Computed values

We ran MN15-L on A15 Nb<sub>3</sub>Si (+2.4% uniaxial strain along [001]) and found that its density of states within about 0.2 eV of the Fermi level is 1.152 states/eV per atom.
We ran GGA-PBEsol on U<sub>3</sub>Si in I4/mcm, No. 140 and found that its density of states within about 0.2 eV of the Fermi level is 2.096 states/eV per atom and its energy relative to the Fmmm structure is 0.770 meV/atom.
We ran LAK on InGaNSb in P3m1, No. 156 (remark: doubtful: the k-mesh, or the interpolation on it, may be too coarse) and found that its density of states within about 0.2 eV of the Fermi level is 0.264 states/eV per atom.
When TaRu<sub>2</sub>RhAl<sub>2</sub> in P4mm, No. 99 is calculated with HSE06 hybrid DFT, the density of states within about 0.2 eV of the Fermi level is 0.213 states/eV per atom.